Calculated properties

formula & symmetry & method & remark & energy relative to the composition-weighted average of Au$_3$Bi$_3$In$_2$Sn and Au$_3$Cu$_3$In$_2$Sn in their P3m1 forms [meV per atom] \\
\hline
Au$_3$CuBi$_2$In$_2$Sn & P3m1, No. 156 & PBE & doubtful: the cell and its end members may not have kept one structure & 8.845 \\